Computed values

## glassy Si4N2O5, interstitial chlorine (Cl_i), mean over sites, Fermi level at the valence band's top, against Cl2 molecules
r2SCAN meta-GGA results
remark: the same calculation in HSE06 failed its lab check in oxides; a learned potential made the glass
E_form for charge state +1: 0.65 eV
E_form for charge state 0: 0.79 eV
E_form for charge state -1: 1.68 eV

## glassy HfSiO4, substitutional hydrogen on the oxygen site (H_O), mean over sites, Fermi level at the valence band's top, against H2 molecules and O2 molecules
r2SCAN meta-GGA results
remark: the same calculation in HSE06 failed its lab check; a learned potential made the glass
E_form for charge state +1: 2.27 eV
E_form for charge state 0: 6.08 eV
E_form for charge state -1: 9.73 eV

## glassy InGaZnO4, interstitial chlorine (Cl_i), mean over sites, Fermi level at the valence band's top, against Cl2 molecules
r2SCAN meta-GGA results
remark: the same calculation in HSE06 failed its lab check; a learned potential made the glass
E_form for charge state +1: 0.36 eV
E_form for charge state 0: 1.23 eV
E_form for charge state -1: 1.62 eV

## glassy Hf2Si2N2O5, substitutional fluorine on the oxygen site (F_O), mean over sites, Fermi level at the valence band's top, against F2 molecules and O2 molecules
HSE06 hybrid DFT results
remark: this method failed its lab check in oxides; a learned potential made the glass; the carrier often lies away from the defect
E_form for charge state 0: 1.51 eV

## glassy SiN1.333, nitrogen self-interstitial (N_i), mean over sites, Fermi level at the valence band's top, against N2 molecules
r2SCAN meta-GGA results
remark: the same calculation in HSE06 failed its lab check in oxides; a learned potential made the glass
E_form for charge state +1: 1.65 eV
E_form for charge state 0: 1.77 eV
E_form for charge state -1: 2.56 eV
E_form for charge state -2: 4.50 eV
E_form for charge state -3: 6.27 eV

## glassy Nb2O5, substitutional sulfur on the oxygen site (S_O), mean over sites, Fermi level at the valence band's top, against orthorhombic S8 and O2 molecules
r2SCAN meta-GGA results
remark: the same calculation in HSE06 failed its lab check; a learned potential made the glass
E_form for charge state +2: -0.64 eV
E_form for charge state +1: 1.84 eV
E_form for charge state 0: 3.09 eV
E_form for charge state -1: 6.24 eV

## glassy La2O3, substitutional cadmium on the lanthanum site (Cd_La), mean over sites, Fermi level at the valence band's top, against hcp Cd and double hcp La
r2SCAN meta-GGA results
remark: the same calculation in HSE06 failed its lab check; a learned potential made the glass
E_form for charge state 0: 7.18 eV
E_form for charge state -1: 7.49 eV

## glassy Ta2O5, substitutional gold on the tantalum site (Au_Ta), mean over sites, Fermi level at the valence band's top, against fcc Au and bcc Ta
r2SCAN meta-GGA results
remark: the same calculation in HSE06 failed its lab check; a learned potential made the glass
E_form for charge state 0: 12.39 eV
E_form for charge state -1: 13.58 eV
E_form for charge state -2: 14.54 eV
E_form for charge state -3: 17.01 eV
E_form for charge state -4: 18.98 eV

## glassy ZrO2, substitutional chlorine on the oxygen site (Cl_O), mean over sites, Fermi level at the valence band's top, against Cl2 molecules and O2 molecules
r2SCAN meta-GGA results
remark: the same calculation in HSE06 failed its lab check; a learned potential made the glass
E_form for charge state +1: -0.01 eV
E_form for charge state 0: 3.60 eV
E_form for charge state -1: 7.36 eV

## glassy Si2N2O, substitutional sulfur on the oxygen site (S_O), mean over sites, Fermi level at the valence band's top, against orthorhombic S8 and O2 molecules
r2SCAN meta-GGA results
remark: the same calculation in HSE06 failed its lab check in oxides; a learned potential made the glass
E_form for charge state +2: 5.48 eV
E_form for charge state +1: 4.44 eV
E_form for charge state 0: 4.25 eV
E_form for charge state -1: 7.50 eV

## glassy LaAlO3, vacant aluminum site (Vac_Al), mean over sites, Fermi level at the valence band's top, against fcc Al
r2SCAN meta-GGA results
remark: the same calculation in HSE06 failed its lab check; a learned potential made the glass
E_form for charge state -1: 10.43 eV
E_form for charge state -2: 11.87 eV
E_form for charge state -3: 12.65 eV

## glassy TiO2, substitutional carbon on the oxygen site (C_O), mean over sites, Fermi level at the valence band's top, against graphite and O2 molecules
r2SCAN meta-GGA results
remark: the same calculation in HSE06 failed its lab check; a learned potential made the glass
E_form for charge state +2: 1.72 eV
E_form for charge state +1: 4.25 eV
E_form for charge state 0: 6.64 eV
E_form for charge state -1: 9.69 eV
E_form for charge state -2: 12.02 eV